GaAl2P2Sb (I-4m2)
functional: PBEsol
remark: doubtful
mean clamped-ion dielectric constant: 10.87
average κL at 300 K: 22.86 W m-1 K-1
300 K lattice thermal conductivity (LTC) transverse to the c axis: 26.55 W m-1 K-1
average lattice thermal conductivity of the isotopically pure crystal at 300 K: 23.41 W m-1 K-1
isotropically averaged refractive index n(λ → ∞): 3.297

Na4Be4AsP3 (I4mm)
functional: r²SCAN
mean clamped-ion dielectric constant: 6.818
isotropically averaged refractive index n(λ → ∞): 2.611

MgCd3Se2Te2 (Cmm2)
functional: PBEsol
remark: doubtful
mean clamped-ion dielectric constant: 7.682
isotropically averaged refractive index n(λ → ∞): 2.772

LiScPb2O6 (R3), -0.8% uniaxial strain along [11-20]
functional: PBEsol
remark: doubtful
mean clamped-ion dielectric constant: 6.273
isotropically averaged refractive index n(λ → ∞): 2.505

Cs2Rb2Br3I (Cmmm)
functional: r²SCAN
mean clamped-ion dielectric constant: 2.483
isotropically averaged refractive index n(λ → ∞): 1.576

Hg3Al3S3IBr2 (P31m)
functional: LDA
remark: doubtful
mean clamped-ion dielectric constant: 8.005
isotropically averaged refractive index n(λ → ∞): 2.829

SrGeO2 (Pmmn)
functional: r²SCAN
mean clamped-ion dielectric constant: 3.621
isotropically averaged refractive index n(λ → ∞): 1.903

KTaO3 (Pm-3m), -2.4% axial strain in the [001] direction
functional: PBEsol
mean clamped-ion dielectric constant: 5.425
isotropically averaged refractive index n(λ → ∞): 2.329
signed birefringence (nε − nω): -0.018
experiment: unstrained KTaO3 (Pm-3m): electronic permittivity = 4.592; unstrained KTaO3 (cubic, Pm-3m): refractive index = 2.24 (single crystal, at 623 nm)

Cs3RbAuI2Cl (Pm)
functional: AK13
mean clamped-ion dielectric constant: 2.481
isotropically averaged refractive index n(λ → ∞): 1.575

Mg2CdZn2Se5 (R3m)
functional: PBEsol
remark: doubtful
mean clamped-ion dielectric constant: 6.372
isotropically averaged refractive index n(λ → ∞): 2.524

wolframite-type ScTaO4, -2% axial strain in the [010] direction
functional: AK13
mean clamped-ion dielectric constant: 4.650
isotropically averaged refractive index n(λ → ∞): 2.156

Cs2PbGeBr6 (R-3), at 3 GPa
functional: r²SCAN
remark: doubtful
mean clamped-ion dielectric constant: 5.712
isotropically averaged refractive index n(λ → ∞): 2.390

Zn6S2TeSe3 (P1), +0.75% axial strain in the [001] direction
functional: PBEsol
remark: doubtful
mean clamped-ion dielectric constant: 7.338
isotropically averaged refractive index n(λ → ∞): 2.709

SrMg2AsP (P3m1), 1:1 superlattice
functional: PBEsol
mean clamped-ion dielectric constant: 8.484
average κL at 300 K: 6.116 W m-1 K-1
300 K lattice thermal conductivity (LTC) transverse to the c axis: 6.586 W m-1 K-1
c-axis component of the lattice thermal conductivity tensor at 300 K: 5.176 W m-1 K-1
average lattice thermal conductivity of the isotopically pure crystal at 300 K: 6.181 W m-1 K-1
isotropically averaged refractive index n(λ → ∞): 2.913

RbSrCaO6I (R3)
functional: HLE16
mean clamped-ion dielectric constant: 2.759
isotropically averaged refractive index n(λ → ∞): 1.661
signed birefringence (nε − nω): 0.043

Al5Sb3Se3 (Pmm2)
functional: PBEsol
remark: doubtful
mean clamped-ion dielectric constant: 8.561
average κL at 300 K: 6.693 W m-1 K-1
average lattice thermal conductivity of the isotopically pure crystal at 300 K: 6.847 W m-1 K-1
isotropically averaged refractive index n(λ → ∞): 2.926